## NaLaHf2O6 in Imm2, Sb substituting for Hf, 1 in 8
r2SCAN+D3(BJ)-ATM results
remark: doubtful: it includes the strain energy of another functional's geometry
substitution energy: 8.18 eV

## AlMoW2 in P4_2/mmc, indium atom occupying an aluminum lattice site (In_Al), substituted fraction x = 1/8
r2SCAN results
substitution energy: 1.84 eV

## Ni2Pt3CoSi6 in P4mm, aluminum atom occupying a nickel lattice site (Al_Ni) (site 1 of 2), substituted fraction x = 1/8
PET-OMat-S (machine-learned potential) results
substitution energy: 1.44 eV

## LaAt3, selenium atom occupying an astatine lattice site (Se_At) (2-fold site) in a sheet, substituted fraction x = 1/24
LDA results
remark: doubtful: it includes the strain energy of another functional's geometry
substitution energy: 1.31 eV

## AlCu4Hf in F-43m, gold atom occupying a copper lattice site (Au_Cu), substituted fraction x = 1/16
mBEEF results
remark: doubtful: it includes the strain energy of another functional's geometry
substitution energy: -0.19 eV

## SnGa2CdAs4 in I-42m, lead atom occupying a tin lattice site (Pb_Sn), substituted fraction x = 1/5
r2SCAN+rVV10 results
remark: doubtful: it includes the strain energy of another functional's geometry
substitution energy: 0.67 eV

## GaAlTe2 in P-6m2, Si substituting for Ga, 1 in 8
rVV10 results
substitution energy: 1.43 eV

## Hf5Si3 in P6_3/mcm, potassium atom occupying a hafnium lattice site (K_Hf) (15-fold site), substituted fraction x = 1/20
MACE-MPA-0 (machine-learned potential) results
substitution energy: 4.38 eV